## orthorhombic Cu4BaAs2 (#65)
r2SCAN results
wavenumber of the lowest-lying optical phonon at the Brillouin zone centre (negative if imaginary): 37.30 1/cm

## orthorhombic CrB4 (#71), under uniaxial strain of +0.8% in the [100] direction
MACE-MPA-0 (machine-learned potential) results
wavenumber of the lowest-lying optical phonon at the Brillouin zone centre (negative if imaginary): 366.6 1/cm

## AgZnAsS4 (I-4)
PBEsol results
wavenumber of the lowest-lying optical phonon at the Brillouin zone centre (negative if imaginary): 58.55 1/cm
ε∞ (isotropic average): 8.646
direction-averaged n(0): 2.941
Δn (ne − no): -0.022

## trigonal ordered SnS1.5Te0.5 (#156)
rVV10 results
wavenumber of the lowest-lying optical phonon at the Brillouin zone centre (negative if imaginary): 22.98 1/cm